Calculated properties

Crystal  System  Functional  Remark  Log10 of the reaction probability per collision from the gas (300 °C, if the layer doesn't block it)
the reaction HI* → H* + I* on Mo(110) precovered with 6.2 Br per nm²  1.12 nm² cell  harmonic transition-state theory on RPBE//rev-vdW-DF2  any barrier to entering the layer is left out; the saddle is mainly another motion than the bond's breaking  -4.6
the reaction CH3CH2OH* → CH3CHOH* + H* on Rh(111) precovered with 3.0 CH2CHCH2 per nm²  1.01 nm² cell  harmonic transition-state theory on rev-vdW-DF2  this method missed its lab check on clean surfaces' barriers; any barrier to entering the layer is left out  -4.0